First-principles data

At the PBEsol on HSE06 geometries level, La on Zr's site next to La on Zr's site in monoclinic ZrO2 in P21/c (charge -1, spin 1/2, about C1 symmetry, nucleus: Zr with 7 O at 2.05 to 2.27 Å, 2.18 Å from the atom with the most spin) (remark: this charge is never the stable one; the isotropic part is numerically unsure by about 3 MHz; the isotropic part lacks core polarization) shows an isotropic ⁹¹Zr hyperfine coupling a of 7.85 MHz.